First-principles data

Calculations on Nb2Se9 (space group P-1) with r2SCAN+rVV10 yield a ΔHf of -0.59 eV/atom.
Calculations on the vacancy-N pair (V_{In}–N_{O}) in bixbyite diindium trioxide with r²SCAN yield a charge-state transition level (4+/2+) referenced to the VBM of 0.16 eV and a charge-state transition level (2+/0) referenced to the VBM of 1.54 eV.
Calculations on vacancy-mediated Ba self-diffusion in rhombohedral barium bismuth oxide (space group R-3) (ion charge: 2, path: the easiest) with HSE06 on a learned potential's paths yield a migration energy of 1.97 eV.
With HSE06, we obtain for the Zn-In pair (Zn_{Sn}–In_{Sn}) in rutile tin(IV) oxide (space group P4_2/mnm) (remark: the host may rearrange around In_Sn–Zn_Sn(-1)) a complex binding energy (Fermi level in the middle of the gap, energy released on pairing) of -0.10 eV.
Calculations on the (103) surface of α-LiErO2 (Li-terminated, with O and O beneath) with r²SCAN (remark: 4f levels left out) yield an occupied surface-state energy relative to the VBM of 0.26 eV, a lowest empty surface level below the bottom of the conduction band of 1.16 eV and an average surface stress (fxx + fyy)/2 (positive in tension) of 0.4 N/m.
With DD-RSH-CAM, we obtain for Ta on the Bi site in BiSbTe3 (space group P2/m) (remark: further charges may be stable) a charge-state transition level (2+/1+) referenced to the VBM of 0.29 eV, a charge-state transition level (2+/1+) under the CBM of 0.20 eV, a charge-state transition level (1+/0) referenced to the VBM of 0.42 eV and a charge-state transition level (1+/0) under the CBM of 0.07 eV.
Calculations on a Bi-on-Lu antisite defect in LuBi3O6 (space group R-3) (Wyckoff site 3a, x = 0, y = 0, z = 0) with r2SCAN with HSE06 band edges (remark: further charges may be stable) yield a charge-state transition level (2+/0) referenced to the VBM of 1.29 eV and a charge-state transition level (2+/0) under the CBM of 2.17 eV.
Calculations on a Zn-on-Se antisite defect in ordered Mg0.5Zn0.5Se (space group Pmn2_1) (Wyckoff site 2a, x = 0, y = 0.43, z = 0.13) with r2SCAN+rVV10 with HSE06 band edges yield an emission linewidth at 300 K for electron capture by the +2 charge state of 0.44 eV.
With r²SCAN, we obtain for a neutral vacancy on the B sublattice in La5B2N6 (space group C2/m) (B-rich chemical potentials) a formation energy without structural relaxation of 5.45 eV.
With r²SCAN, we obtain for the (100) surface of Rb3NaTiO4 (space group P2_1/c) (Rb-terminated, with O beneath) an occupied surface-state energy relative to the VBM of 0.10 eV and an average surface stress (fxx + fyy)/2 (positive in tension) of 0.4 N/m.
Calculations on a vacancy on the Se sublattice in Cd3Te2Se (space group Cc) with HSE06 yield a charge-state transition level (2+/0) referenced to the VBM of 0.95 eV and a charge-state transition level (2+/0) under the CBM of 0.52 eV.
With HSE06, we obtain for the Y-N pair (Y_{Hf}–N_{O}) in monoclinic hafnium(IV) oxide a complex binding energy (N_{O}⁴⁺ + Y_{Hf}¹⁻ → (N_{O}-Y_{Hf})³⁺, energy released on pairing) of 1.22 eV and a complex binding energy (N_{O}¹⁻ + Y_{Hf}¹⁻ → (N_{O}-Y_{Hf})²⁻, energy released on pairing) of -0.42 eV.
Calculations on Br on the Se site in cinnabar-type mercury(II) selenide (growth conditions giving the lowest defect formation energy) with r2SCAN+rVV10 with HSE06 band edges (remark: further charges may be stable) yield a formation energy at the VBM for charge state +1 of -0.43 eV and a formation energy at the VBM for charge state 0 of 0.98 eV.
With r2SCAN+rVV10, we obtain for the (111) surface of vacancy-ordered double perovskite Cs2TeCl6 (space group Fm-3m) (ending in CsCl3 over Te) a surface energy per unit area of 0.16 J/m².
Calculations on N on the Se site in Cu2CdGeSe2S2 (space group Fmm2) with r2SCAN with HSE06 band edges yield an unpaired electron count at charge 0 of 1 and an unpaired electron count at charge -1 of 0.00.
Calculations on the (210) surface of cubic strontium disilicide (Si-terminated, with Si and Si beneath) with r²SCAN yield a surface energy per unit area of 0.80 J/m².